First-principles data

Formula, Symmetry, Case, Method, Remark, Result
InGaZnO4, P2/m, "P on O's site, Ga and Zn ordered in rows, charge +2, spin 1/2, on the O site with 2 Ga and 2 Zn at a mean 2.03 Å, about C1 symmetry, nucleus: Ga with 4 O at 1.85 to 2.18 Å and 1 P at 2.32 Å, 2.32 Å from the atom with the most spin", r²SCAN on HSE06 geometries, this charge is never the stable one; the isotropic part lacks core polarization; in a test radical the isotropic part was over 25% off the all-electron value, isotropic ⁶⁹Ga hyperfine coupling a 2.52 MHz; axial ⁶⁹Ga hyperfine coupling b (A∥ = a + 2b) 7.70 MHz
alpha-quartz GeO₂, P3₁21, "interstitial As atom, minimum-energy geometry along the jump path", r2SCAN meta-GGA, a rival form or path lies close; not checked against measurements, "relaxation volume (charge +3, Fermi level at the valence band top) 9.0 Å³; relaxation volume (charge +3, Fermi level at the conduction band bottom) 29.0 Å³"
amorphous Ta₂O₅ surface with an OH density of 4.7 nm⁻², -, "reaction [C2H3O2]H* + Ru(EtCp)2 → [C2H3O2]Ru(EtCp)* + EtCpH (Ru(EtCp)2 = bis(ethylcyclopentadienyl)ruthenium) at a full inhibitor layer of acetic acid (bound by AcOH + OH* → C2H3O2* + H2O; 3.9 per nm²), less one molecule per cell,, simulation cell cross-section 1.27 nm²", ωB97M-V//r²SCAN+rVV10, not checked against measurements; its electronic state is in doubt; one patch of a glass that a learned potential made; the slab has a lower form, reaction energy (from the separated reactants to the separated products) 0.78 eV
self-trapped holes (a peroxide at charge +2) in amorphous In-Ga oxide (In:Ga = 1:5), -, "on atoms within a few Å of an O site at the top of the valence band, originally bonded to Ga at 1.82 Å, Ga at 2.07 Å, In at 2.08 Å, Fermi level at the conduction band minimum, against the perfect film", HISS, "a learned potential made the glass; not checked against measurements, and a related check on crystals missed; one site in one model", formation energy (charge +2) 5.59 eV
porous low-k organosilicate glass (SiCOH) with two methyl groups per three Si atoms (simulated as Si₂₇C₁₈O₄₅H₅₄), -, "reaction Si-O + H2O → Si-OH + H-O of one molecule with one Si-O bond, for one 1.61 Å Si–O bond chosen for its low-energy transition state, attacked Si coordinated by 4 O, leaving O by 2 Si, Si–O–Si angle 148°", r²SCAN on r²SCAN+rVV10 geometries, the same calculation in r2SCAN+rVV10 missed its lab check on reaction energies; the glass is a bond-switching model, "reaction energy (from the free gas and the empty glass, negative if favourable) -0.16 eV"
"pyridine adsorbed on hydroxylated rutile SnO2(110), with 4.7 terminal OH and 4.7 bridging OH per nm²", -, "non-dissociative adsorption, θ = 0.78 nm⁻²", ωB97M-V//r²SCAN+rVV10, not checked against measurements; depends on the slab's thickness, adsorption energy (negative if bound) -0.72 eV
wurtzite Al₀.₇₅Sc₀.₂₅N alloyed with Y at 12.5% of the cation sites, -, "fully relaxed Al₃₀Sc₁₂Y₆N₄₈ supercell, one special quasi-random structure", HSE06 hybrid DFT, -, static permittivity perpendicular to c (at fixed strain) 9.78; static permittivity along c (at fixed strain) 14.08
α-quartz SiO₂, P3₂21, "pair made of a S-for-O substitution and an interstitial H atom, charge +1, atom: O with 2 Si at 1.59 to 1.64 Å, 2.9 Å from the defect", HSE06 ΔSCF on r²SCAN geometries, such values missed their lab check, core-level O 1s binding-energy shift (relative to the perfect crystal) 1.11 eV